Computed values

silver cobalt iron fluoride (Ag<sub>2</sub>CoFeF<sub>7</sub>) in #46 was studied in PBE+U, where its ΔE<sub>f</sub> equals -2.1 eV atom⁻¹.

Within rev-vdW-DF2, B1 VC is found to have a ΔE<sub>f</sub> of -0.6 eV atom⁻¹. Experimentally, VC (Fm-3m) has a formation enthalpy of -101 kJ/mol (298 K).

Within PBEsol, Na<sub>2</sub>H<sub>2</sub>NI in #6 is found to have a ΔE<sub>f</sub> of -0.5 eV atom⁻¹.

zinc-blende ZnO was studied in rev-vdW-DF2, where its ΔE<sub>f</sub> equals -1.6 eV atom⁻¹. Measurements on ZnO (wurtzite, P63mc) find a formation enthalpy of -350.5 kJ/mol, or -1.816 eV/atom (298.15 K).

SrZrO2I2 in P4mm was studied in PBE (remark: doubtful: it includes the strain energy of another functional's geometry), where its ΔE<sub>f</sub> equals -2.4 eV atom⁻¹.

cobalt nickel boride (CoNi<sub>2</sub>B<sub>3</sub>) in #12 was studied in MACE-MPA-0 (machine-learned potential), where its ΔE<sub>f</sub> equals -0.3 eV atom⁻¹.

YAgO2 in P63/mmc was studied in WC, where its ΔE<sub>f</sub> equals -2.5 eV atom⁻¹.

CoAl4 in I4/mmm was studied in PET-OMat-S (machine-learned potential), where its ΔE<sub>f</sub> equals -0.2 eV atom⁻¹. Experimentally, CoAl4 (phase not stated) has a formation enthalpy of -38.5 kcal/mol (298 K).